First-principles data

Q: What does DFT-PBEsol give for HfPtSi (space group Pnma) (+1.5% uniaxial strain parallel to [001])?
A: The strain-induced change in total energy is 3.016 meV per atom and the σ_uniaxial (tensile > 0) is 4.101 GPa.

Task: estimate the PET-OMat-S (machine-learned potential) result for SbAlNAs (space group P3m1).
Answer: min. optical phonon freq. at Γ (imag. as negative) 79.55 cm-1